We ran DFT-PBEsol on BaPbSn2F8 (space group Imm2) and found that its density is 5.679 g/cm³, its mean distance to the nearest neighbour is 2.319 Å, its lattice constant a is 6.082 Å, its lattice constant b is 11.60 Å, its lattice constant c is 6.082 Å and its mean distance from Ba to its 8 nearest neighbours is 2.653 Å.
Experiment gives BaTiO3 (phase not stated) a density of 5.9 g/cm³ (described as isotropic). When BTO (space group R-3) is calculated with DFT-r2SCAN, the density is 5.383 g/cm³, the mean distance to the nearest neighbour is 2.048 Å, the lattice constant a is 5.434 Å, the lattice constant c is 16.87 Å and the mean distance from the Ti site to its 6 nearest neighbours is 1.988 Å.
When Ca2Au (space group Cmce) is calculated with DFT-r2SCAN, the density is 4.507 g/cm³, the mean distance to the nearest neighbour is 2.924 Å, the lattice constant a is 4.436 Å, the lattice constant b is 7.049 Å, the lattice constant c is 13.06 Å and the mean distance from the Ca site to its 3 nearest neighbours is 2.946 Å.
When Ra2LaAsO6 (space group Fm-3m) is calculated with DFT-PBEsol, the density is 8.390 g/cm³, the mean distance to the nearest neighbour is 2.146 Å, the lattice constant a is 8.449 Å and the mean distance from the As site to its 6 nearest neighbours is 1.874 Å.
We ran DFT-r2SCAN on Zr2GaSi2 (space group C2/c) and found that its density is 6.033 g/cm³, its mean distance to the nearest neighbour is 2.589 Å, its lattice constant a is 9.258 Å, its lattice constant b is 5.252 Å, its lattice constant c is 7.250 Å and its β of the conventional cell is 105.7 °.
We ran DFT-r2SCAN on Au3ZnAl2 (space group P4/mmm) and found that its density is 12.33 g/cm³, its mean distance to the nearest neighbour is 2.740 Å, its lattice constant a is 3.294 Å, its lattice constant c is 8.815 Å and its mean distance from the Au site to its 8 nearest neighbours is 2.754 Å.
We ran DFT-r2SCAN on CsRbH2S2 (space group Pm) and found that its density is 2.709 g/cm³, its mean distance to the nearest neighbour is 1.949 Å, its lattice constant a is 4.745 Å, its lattice constant b is 5.281 Å, its lattice constant c is 7.108 Å and its β of the conventional cell is 101.7 °.
When NbAg4 (space group I4/m) is calculated with DFT-r2SCAN, the density is 10.09 g/cm³, the mean distance to the nearest neighbour is 2.858 Å, the lattice constant a is 6.409 Å, the lattice constant c is 4.200 Å and the mean distance from the Ag site to its 12 nearest neighbours is 2.902 Å.
When In3N2 (space group R-3m) is calculated with r²SCAN+D3(BJ), the density is 8.204 g/cm³, the mean distance to the nearest neighbour is 2.354 Å, the lattice constant a is 3.359 Å, the lattice constant c is 23.15 Å and the mean distance from the In site to its first shell of neighbours is 2.354 Å.
When TiNiSi2 (space group Pmn2_1) is calculated with DFT-r2SCAN, the density is 5.268 g/cm³, the mean distance to the nearest neighbour is 2.404 Å, the lattice constant a is 3.776 Å, the lattice constant b is 5.489 Å, the lattice constant c is 4.950 Å and the mean distance from the Ti site to its 10 nearest neighbours is 2.699 Å.
When ZrNiZnAl (space group P-6m2) is calculated with DFT-r2SCAN, the density is 6.522 g/cm³, the mean distance to the nearest neighbour is 2.552 Å, the lattice constant a is 4.199 Å, the lattice constant c is 8.079 Å and the mean distance from the Zn site to its 11 nearest neighbours is 2.696 Å.
We ran DFT-r2SCAN on Ta3N (space group P-6m2) and found that its density is 15.68 g/cm³, its mean distance to the nearest neighbour is 2.396 Å, its lattice constant a is 2.922 Å, its lattice constant c is 7.975 Å and its mean distance from the Ta site to its first shell of neighbours is 2.732 Å.
We ran DFT-HSE06 on Na4HClBr2 (space group P2/m) and found that its density is 2.587 g/cm³, its mean distance to the nearest neighbour is 2.774 Å, its lattice constant a is 6.970 Å, its lattice constant b is 4.038 Å, its lattice constant c is 6.964 Å and its β of the conventional cell is 109.3 °.
When AlCu3 (space group P4/mmm) is calculated with DFT-r2SCAN, the density is 7.478 g/cm³, the mean distance to the nearest neighbour is 2.556 Å, the lattice constant a is 3.614 Å, the lattice constant c is 3.699 Å and the mean distance from the Al site to its 12 nearest neighbours is 2.576 Å.
We ran DFT-r2SCAN on ZnGaSnBi3 (space group C2) and found that its density is 7.182 g/cm³, its mean distance to the nearest neighbour is 2.770 Å and its mean distance from Bi to its 4 nearest neighbours is 2.807 Å.
When Sc3AuIn2 (space group P4/mmm) is calculated with DFT-r2SCAN, the density is 7.237 g/cm³, the mean distance to the nearest neighbour is 3.013 Å, the lattice constant a is 3.330 Å and the mean distance from the Au site to its 8 nearest neighbours is 2.910 Å.
When BaHN (space group I4mm) is calculated with DFT-r2SCAN, the density is 4.839 g/cm³, the mean distance to the nearest neighbour is 1.538 Å, the lattice constant a is 4.058 Å, the lattice constant c is 6.350 Å and the mean distance from the Ba site to its 10 nearest neighbours is 2.866 Å.
We ran DFT-r2SCAN on ordered ZnSe0.25Te0.75 (space group I-42m) and found that its density is 5.556 g/cm³, its mean distance to the nearest neighbour is 2.542 Å, its lattice constant a is 6.005 Å, its lattice constant c is 11.99 Å and its mean distance from the Zn site to its 4 nearest neighbours is 2.601 Å.
We ran DFT-HSE06 on InHCl (space group I4/mmm) and found that its density is 2.727 g/cm³ and its longest distance from Cl to its first shell of neighbours is 3.201 Å.
When LaCu2BiO2Te2 (space group P4mm) is calculated with DFT-PBEsol, the density is 8.178 g/cm³, the mean distance to the nearest neighbour is 2.485 Å, the lattice constant a is 4.078 Å, the lattice constant c is 9.305 Å and the mean distance from the Te site to its 4 nearest neighbours is 2.619 Å.
We ran DFT-r2SCAN on Cu2In3 (space group P-3m1) and found that its density is 8.140 g/cm³, its mean distance to the nearest neighbour is 2.712 Å, its lattice constant a is 4.508 Å, its lattice constant c is 5.467 Å and its mean distance from the Cu site to its 11 nearest neighbours is 2.856 Å.
When CaLaPb6 (space group Fm-3m) is calculated with DFT-r2SCAN, the density is 9.822 g/cm³, the mean distance to the nearest neighbour is 3.490 Å, the lattice constant a is 9.871 Å, the mean distance from La to its 12 nearest neighbours is 3.490 Å and the mean distance from Ca to its 12 nearest neighbours is 3.490 Å.
When ordered Bi2Te1.5S1.5 (space group Pmn2_1) is calculated with r²SCAN+D3(BJ), the density is 6.960 g/cm³, the mean distance to the nearest neighbour is 2.758 Å, the lattice constant a is 4.167 Å, the lattice constant b is 13.02 Å, the lattice constant c is 11.57 Å and the mean distance from S to its nearest neighbour is 2.659 Å.
We ran DFT-HSE06 on Mg2Mn2S3Se (space group R3m) (remark: not the ground state) and found that its density is 2.939 g/cm³, its mean distance to the nearest neighbour is 2.458 Å, its lattice constant a is 4.056 Å, its lattice constant c is 39.69 Å and its mean distance from the Mn site to its 4 nearest neighbours is 2.488 Å.
We ran DFT-r2SCAN on MoVW2 (space group F-43m) and found that its density is 14.10 g/cm³, its mean distance to the nearest neighbour is 2.700 Å, its lattice constant a is 6.236 Å and its mean distance from the Mo site to its 8 nearest neighbours is 2.700 Å.
When Bi3GaP4 (space group Pm) is calculated with DFT-r2SCAN, the density is 5.834 g/cm³, the mean distance to the nearest neighbour is 2.546 Å, the lattice constant a is 6.163 Å, the lattice constant b is 4.010 Å, the lattice constant c is 9.492 Å and the β of the conventional cell is 95.35 °.
We ran DFT-r2SCAN on Pb3SnO (space group Pm-3m) and found that its density is 9.794 g/cm³, its mean distance to the nearest neighbour is 2.730 Å, its lattice constant a is 5.043 Å and its mean distance from the Pb site to its 2 nearest neighbours is 2.521 Å.
We ran DFT-r2SCAN on L1₂-ordered Pt3Ag (+0.8% biaxial strain in the (001) plane) and found that its density is 18.33 g/cm³, its mean distance to the nearest neighbour is 2.802 Å, its shortest distance from Ag to its first shell of neighbours is 2.802 Å, its longest distance from Ag to its first shell of neighbours is 2.829 Å and its strain normal to the (001) plane is -1.129 %.
When ordered Hf0.5Ti0.5Au (space group P4mm) is calculated with DFT-r2SCAN, the density is 14.25 g/cm³, the mean distance to the nearest neighbour is 2.788 Å, the lattice constant a is 3.414 Å, the lattice constant c is 6.199 Å and the mean distance from the Au site to its first shell of neighbours is 2.979 Å.
We ran DFT-r2SCAN on Hf2VAu (space group P4/mmm) and found that its density is 13.64 g/cm³, its mean distance to the nearest neighbour is 2.851 Å, its lattice constant a is 3.291 Å, its lattice constant c is 6.796 Å and its mean distance from the V site to its 8 nearest neighbours is 2.819 Å.
We ran DFT-r2SCAN on KAgTe (space group P-6m2) and found that its density is 4.686 g/cm³, its mean distance to the nearest neighbour is 3.068 Å, its lattice constant a is 4.766 Å, its lattice constant c is 4.945 Å and its mean distance from the K site to its 12 nearest neighbours is 3.699 Å.
We ran DFT-r2SCAN on Sr2Ga2Si2PN5 (space group P1) and found that its density is 4.606 g/cm³, its mean distance to the nearest neighbour is 1.946 Å, its lattice constant a is 5.504 Å, its lattice constant b is 5.720 Å, its lattice constant c is 6.089 Å and its mean distance from the Ga site to its first shell of neighbours is 1.971 Å.